a Ga dangling bond (backed by two As and one O) with added S near the interface of Al2O3 on cation-terminated In0.5Ga0.5As(001), 0.4 Å into the In0.5Ga0.5As from interface 1, the upper cation-terminated (001) face of In0.5Ga0.5As against Al2O3 by HISS (remark: one site in one model; a lower structure may be missing; the passivant also bonds to other atoms; the same calculation in HSE06 missed its lab check) → defect transition level (+1/-1) above EV of In0.5Ga0.5As 0.55 eV